PBE gives iron(III) phosphate-II (under biaxial strain of +1% in the (001) plane) a longest O bond length in the first coordination shell of 1.576 Å and a perpendicular strain ε_⊥ along the (001) normal of -0.752 %.
PBE gives ZrSi3O8 in Fmm2, no. 42 (under uniaxial strain of -2% in the [001] direction) a longest O bond length in the first coordination shell of 1.635 Å and an average strain perpendicular to the loading direction of 0.680 %.
PBE gives HfGe2NbO8 in C222, no. 21 (under uniaxial strain of +1.2% in the [010] direction) a longest O bond length in the first coordination shell of 2.140 Å and an average strain perpendicular to the loading direction of -0.335 %.
PBE gives ordered Hf0.75Zr0.25O2 in Amm2, no. 38 (under uniaxial strain of +0.5% in the [001] direction) a longest O bond length in the first coordination shell of 2.077 Å and an average strain perpendicular to the loading direction of -0.047 %.
PBE gives TiSi2O6 in C2 (at 2.5 GPa) a longest O bond length in the first coordination shell of 1.813 Å and a relative volume variation of -9.314 %.
PBE gives ordered Ga1.5Al0.5O3 in Cm, no. 8 (under biaxial strain of +0.5% in the (100) plane) a longest O bond length in the first coordination shell of 2.107 Å and a perpendicular strain ε_⊥ along the (100) normal of -0.567 %.
PBEsol gives WTiO4 in Cmmm, no. 65 a longest O bond length in the first coordination shell of 2.019 Å.
LDA gives CuFeV4O12 in P-1, no. 2 (under uniaxial strain of +0.5% in the [100] direction) a longest O bond length in the first coordination shell of 2.003 Å and an average strain perpendicular to the loading direction of 0.089 %.
PBE gives TiWO5 in Amm2, no. 38 (under biaxial strain of +1.5% in the (100) plane) a longest O bond length in the first coordination shell of 2.052 Å and a perpendicular strain ε_⊥ along the (100) normal of -0.174 %.
PBEsol predicts that CuCrO2 in C2/m (+1.6% uniaxial strain along [001]) has a longest O bond length in the first coordination shell of 1.975 Å and an average strain perpendicular to the loading direction of -0.710 %.
r²SCAN predicts that SnSiO4 in P21/c (-2.4% biaxial strain in the (001) plane) has a longest O bond length in the first coordination shell of 2.070 Å and a perpendicular strain ε_⊥ along the (001) normal of 1.628 %.
r²SCAN predicts that BST 50/50 in Pmm2, no. 25 (under uniaxial strain of +0.8% in the [001] direction) has a longest O bond length in the first coordination shell of 2.118 Å.